DFT results

At the LDA level, rhombohedral ZnGeN2 (zinc germanium nitride) (R3m, no. 160) (+1.6% biaxial strain in the (0001) plane, other dimensions held) shows a lowest optical phonon at the zone centre (negative if imaginary) of 124.1 cm⁻¹.
At the mBJ level, rhombohedral InAlO3 (R-3, no. 148) shows a calculated smallest direct gap of 4.626 eV.
At the PBE level, trigonal Ta2NbMoCo8 (P3m1, no. 156) shows a volume of 12.5 Å³ per atom.
According to PBE, Al7P2As5 (R3m) has a mean electron mass of 0.33 electron masses.
At the r2SCAN level, Al6NP3Sb2 (P3m1) (at 4.5 GPa) shows a change in volume of -5.282 %.
At the r2SCAN level, orthorhombic Si3GeSn2 (Imm2, no. 44) (-1% biaxial strain in the (001) plane) shows a lattice constant a of 4.059 Å, a lattice constant b of 4.087 Å, a lattice constant c of 17.83 Å, a density of 4.427 g/cm³, a mean distance to the nearest neighbour of 2.470 Å and a shortest distance from Sn to its first shell of neighbours of 2.563 Å.
At the PET-OMat-S (machine-learned potential) level, orthorhombic TiTaCo2Al8 (Imm2, no. 44) shows a shear modulus (Hill average) of 54.47 GPa, a Young's modulus (Hill average) of 142.5 GPa, a Poisson's ratio (Hill average) of 0.308, a longitudinal speed of sound in a polycrystal of 6.068 km/s, a transverse speed of sound in a polycrystal of 3.197 km/s and an elastic Debye temperature of 435.4 K.
At the Stillinger-Weber (force field) level, zinc blende mercury selenide (+4.5% biaxial strain in the (001) plane) shows an energy relative to the unstrained cell of 20.38 meV/atom and a mean in-plane stress, positive in tension of 2.494 GPa.
At the PBEsol level, rhombohedral GaScAl2O6 (R3, no. 146) (+2% biaxial strain in the (0001) plane) shows a lattice constant a of 5.078 Å, a lattice constant c of 13.06 Å, a density of 4.519 g/cm³, a mean distance to the nearest neighbour of 1.922 Å, a shortest distance from Al to its first shell of neighbours of 1.886 Å and a longest distance from Al to its first shell of neighbours of 2.004 Å.
At the MACE-MPA-0 (machine-learned potential) level, a sheet of WTe2 (+4% uniaxial strain in its plane, at right angles to a shortest lattice vector, other dimensions held) shows an energy relative to the unstrained cell of 17.56 meV/atom and a uniaxial stress, positive in tension of 3.690 N/m.
According to GW (G0W0 from PBE), rhombohedral Mg2PBr (R3m, no. 160) has a calculated smallest direct gap of 1.359 eV.
At the PBEsol level, trigonal HfTiMoN3 (P3m1, no. 156) (-1.5% biaxial strain in the (11-20) plane) shows a density of states within about 0.2 eV of the Fermi level of 0.482 states/eV per atom, an energy relative to the unstrained cell of 7.443 meV/atom and a mean in-plane stress, positive in tension of -7.400 GPa.